DFT results

We ran r2SCAN+rVV10 shifted to the HSE06 gap on Ba₂HgS₃ in Pnma and found that its calculated offset of the absorption onset above the band gap is 0.07 eV, its direct optical absorption onset E_onset at 10 μm⁻¹ is 3.00 eV, its direct absorption coefficient at 589 nm is 0.00 per μm and its η_max of an ideal 0.5 μm thick solar cell (direct transitions only) is 13.5 %.

When Cs₂RbCd₂Cl₇ in I4/mmm is calculated with r2SCAN + SOC, the valence-band spin splitting Δ_v is 0.00 meV, the valence-band spin-splitting strength α_v is 0.00 eV Å, the CB spin splitting is 0.00 meV and the linear spin-splitting coefficient of the conduction band is 0.00 eV Å.